Calculated properties

H-transfer step from adsorbed CH₃C(O)₂CHC(CH₃)O to the Ru(10-11) surface, CH₃C(O)₂CHC(CH₃)O* → CH₃C(O)₂CHC(CH₂)O* + H* by rev-vdW-DF2 (remark: this method missed its lab check) -> activation barrier relative to the adsorbed reactant 0.28 eV
NiAs-type CuSn by r²SCAN+SOC (remark: not checked against measurements) -> S_F, summed over both spins 33.0 Å⁻², average carrier speed at the Fermi level 12.7 ×10⁵ m/s, DOS at E_F 0.310 states/(eV atom)
surface reaction SiClN(C(CH₃)(NCH(CH₃)₂))(CH(CH₃)₂)(ads) → SiN(C(CH₃)(NCH(CH₃)₂))(CH(CH₃)₂)(ads) + Cl(ads) on CoSi₂(111) (Si termination) by RPBE//rev-vdW-DF2 (remark: the saddle is mainly another motion than the bond's breaking) -> activation barrier relative to the adsorbed reactant 0.78 eV
H-covered AlN(000-1), reaction Ga(CH3)3(g) + H* → Ga(CH3)2* + CH4(g) (exchange with a surface group; the molecule's C atom bonds to the surface group's H atom, and the rest of the molecule stays on the surface) at a surface N atom, H on three top atoms in four, 1.00 nm² cell by RPBE//r²SCAN+rVV10 (remark: not checked against measurements; includes a rearrangement after desorption) -> desorption energy E_des (gaseous product) -0.31 eV
hydroxylated m-ZrO₂(-111) slab with 4.5 bridge-bonded OH per nm² of surface, surface O atom (bonded to 3 Zr, and to B of the adsorbate; 0.8 Å below the adsorbate-free surface's top heavy atom) beside reacted B2H6 (rearranged), coverage 0.75 per nm² by HSE06 ΔSCF on r²SCAN+rVV10 geometries (remark: its lab check passed, but had no case like this; other products may be lower) -> binding energy E_b of the oxygen 1s level with respect to the vacuum level of the surface without adsorbates (calibrated to one measured line) 536.01 eV, O 1s binding energy shift relative to the substrate peak 1.37 eV
gaseous SnEt2Cl2, name: dichlorodiethyltin by ωB97X-D3(BJ) -> zero-point vibrational energy (ZPVE) 3.644 eV
ZrO₂ with the monoclinic P21/c structure, Sc acceptors on 18.8% of the cation sublattice, O-site vacancies (4.69%) providing charge compensation, stress-free, one quasi-random Zr26Sc6O61 cell by LDA -> mean static k value at fixed strain 18.2, lowest principal low-frequency permittivity at constant strain, electronic plus ionic 15.8, intermediate principal static κ at fixed strain 18.6, largest principal static dielectric constant at fixed strain 20.2
amorphous InGaZnO₄ cooled from the melt at 270 K/ps, O atom (bonded to 1 In and 3 Zn; 3.61 Å from the defect) at interstitial H (charge +1; as a hydroxyl; nearest metals Ga at 2.3 Å, Ga at 2.7 Å, Zn at 2.7 Å, In at 2.8 Å and Zn at 3.0 Å) by r²SCAN (remark: such values missed their lab check; a learned potential made the glass) -> ¹⁷O NMR quadrupolar coupling parameter C_Q 2.57 MHz, asymmetry η_Q of the quadrupole coupling tensor 0.59